When MgTiPt2Sb2 in I-42d is calculated with r²SCAN, the ab-plane hole mass is 0.92 m₀ and the effective mass of holes in the c direction is 0.63 m₀.
When magnesium cadmium zinc oxide (MgCd2ZnO4) in Imma is calculated with r²SCAN, the effective mass of holes in the c direction is 0.65 m₀, the a-axis hole effective mass is 1.1 m₀ and the m*h,b is 1.5 m₀.
When Cu2ZnO4 in I41/a is calculated with r²SCAN, the ab-plane hole mass is 5.1 m₀ and the effective mass of holes in the c direction is 28 m₀.
When PaMnSbO6 in P-31c is calculated with r²SCAN+U, the ab-plane hole mass is 3.2 m₀.
We ran r²SCAN on Na2ErWO8P in Ibca and found that its m*h,b is 8.4 m₀, its a-axis hole effective mass is 8.7 m₀ and its effective mass of holes in the c direction is 28 m₀.
We ran r²SCAN+rVV10 on BaLaAuSe3 in P21/m and found that its m*h,b is 0.37 m₀, its hole eff. mass (4° from bc-plane normal) is 6.7 m₀ and its valence-band hole effective mass at an angle of 4° to c is 30 m₀.
We ran r²SCAN+rVV10 on Na3LiTh2Se6 in C2/m and found that its hole eff. mass (15° from bc-plane normal) is 2.2 m₀, its m*h,b is 2.2 m₀ and its valence-band hole effective mass at an angle of 15° to c is 2.8 m₀.
We ran r²SCAN+rVV10 on lead indium protactinium telluride (Pb2In3PaTe6) in C2/m and found that its hole effective mass at 7° from [101] is 0.56 m₀, its m*h,b is 0.99 m₀ and its hole effective mass at 9° from [10−1] is 1.2 m₀.
We ran r²SCAN on lithium silver copper sulfide (Li2AgCuS2) in Ibam and found that its a-axis hole effective mass is 0.88 m₀, its effective mass of holes in the c direction is 0.98 m₀ and its m*h,b is 1.3 m₀.
We ran r²SCAN on sodium calcium protactinium sulfide (Na3Ca2PaS6) in C2/m and found that its hole eff. mass (4° from bc-plane normal) is 2.0 m₀, its m*h,b is 2.5 m₀ and its valence-band hole effective mass at an angle of 4° to c is 3.8 m₀.
When CsCuPuTe3 in Cmcm is calculated with r²SCAN+rVV10, the effective mass of holes in the c direction is 1.2 m₀ and the a-axis hole effective mass is 1.4 m₀.
We ran r²SCAN+rVV10 on francium chloride (FrCl5) in C2/m and found that its mh* (19° from a) is 1.6 m₀, its hole effective mass at 19 degrees from the direction perpendicular to the ab plane is 2.8 m₀ and its m*h,b is 6.2 m₀.